DFT results

According to DFT-PBE, an ordered CdS0.5Se0.5(11-20) slab [P3m1] (4.2 Å thin film) (remark: doubtful: it includes the strain energy of another functional's geometry) has a surface formation energy of 0.22 J/m2.

At the DFT (LDA) level, an Al1 Ga2 Sb3(11-20) slab [P3m1] (4.4 Å thin film) (remark: doubtful: it includes the strain energy of another functional's geometry) shows a surface formation energy of 0.58 J/m2.

At the DFT (LDA) level, a (110) slab of zircon (ZrSiO4) (7.0 Å thin film) shows a surface formation energy of 1.52 J/m2.

According to DFT-PBEsol, an ordered SnS0.5Te0.5(010) slab [Cm] (8.5 Å thin film) has a surface formation energy of 0.29 J/m2.

At the LDA (VWN) level, a CsCl-type LiAg(110) slab (17.6 Å thin film) (remark: doubtful: it includes the strain energy of another functional's geometry) shows a surface formation energy of 0.83 J/m2.

According to DFT-PBE, a Ca1 N2(100) slab [I4/mmm] (10.6 Å thin film) (remark: doubtful: it includes the strain energy of another functional's geometry) has a surface formation energy of 0.50 J/m2.

At the PW91 level, a Hg2 Na1(10-10) slab [P6/mmm] (17.9 Å thin film) (remark: doubtful: it includes the strain energy of another functional's geometry) shows a surface formation energy of 0.39 J/m2.

According to r²SCAN+rVV10, a Cd2 Mg1 Te3(010) slab [Imm2] (6.9 Å thin film) (remark: doubtful: it includes the strain energy of another functional's geometry) has a surface formation energy of 0.39 J/m2.